ωB97X-D3(BJ) predicts that the gas-phase reaction of Pt(CH₃)₂(CO)₂ with CH₃CH₂I giving the oxidative-addition product Pt(C₂H₅)(CH₃)₂I(CO)₂ has a Hirshfeld partial charge on the Pt atom of the first reactant of 0.27 e, a d(C–I) of the reacting bond in the second reactant of 2.13 angstrom, a Mayer bond order of the reacting C-I bond in the second reactant of 1.03 and a Hirshfeld charge q(C) at the reaction centre of the second reactant of -0.08 e.